With DFT (PBEsol), we obtain for WIr8 (space group I4/mmm) a volume per atom of 14.2 Å³ per atom.

With DFT (r2SCAN), we obtain for the (0001) surface plane of FeRh4Si2 (space group No. 166) (13.3 Å thick) a net spin moment of 0.68 Bohr magnetons per atom.

With DFT-LDA, we obtain for Y2Pd6B (space group No. 166) a mean density of states in a window of roughly ±0.2 eV centred on E_F of 0.418 states/eV per atom.

With DFT (PBEsol), we obtain for the point defect Mn_{Si} (site 2 of 2) in alpha-SrSiO3 (space group No. 15) (1/6 substitution) an energy of substitution of 4.72 eV.